Simulation summary

Crystal; Symmetry; System; Functional; Remark; Formation enthalpy [eV atom⁻¹]; experiment
Ta2O5; Pmmn; -; r2SCAN; -; -3.1; Ta2O5 (phase not stated): formation enthalpy -486 kcal/mol, or -3.011 eV/atom (298 K)
SnGe2Sb2Te6; R3m; -; rev-vdW-DF2; -; -0.1; -
rhombohedral Ta11V2Co13; R-3m, No. 166; -; PBE; -; -0.2; -
InGaSb2; Cm; P1 order; MACE-MPA-0 (machine-learned potential); -; -0.1; -
orthorhombic IrAg3; Pmm2, No. 25; -; PBE; -; 0.3; -
tetragonal FeSe; P4/nmm, No. 129; -; r2SCAN+rVV10; doubtful: it includes the strain energy of another functional's geometry; 0.0; formation enthalpy -75.3 kJ/mol, or -0.39 eV/atom (298 K)
orthorhombic ZrMoNi6; Pmm2, No. 25; -; PBE; -; -0.3; -
orthorhombic NbTi3Si2Ge2; Pmm2, No. 25; -; PET-OMAD-S (machine-learned potential); -; -0.5; -
trigonal WMoS3Se; P3m1, No. 156; -; r2SCAN; doubtful: it includes the strain energy of another functional's geometry; -0.9; -
NiSnCl6; R3; -; rev-vdW-DF2; -; -1.0; -
trigonal NbSSe; P3m1, No. 156; -; PBE+D3(BJ); -; -1.0; -
orthorhombic Ba2CdAs2; Cmc2_1, No. 36; -; r2SCAN; doubtful: it includes the strain energy of another functional's geometry; -1.2; -
YScGaN3; P3m1; -; PET-OMAD-S (machine-learned potential); -; -1.3; -
trigonal Nb2SSe3; P3m1, No. 156; -; LDA; doubtful: it includes the strain energy of another functional's geometry; -1.0; -
orthorhombic TaNb3N4; Pmm2, No. 25; -; MACE-MPA-0+D3(BJ) (machine-learned potential); -; -1.1; -
monoclinic RhCuAl2; C2/m, No. 12; -; PW91; -; -0.5; -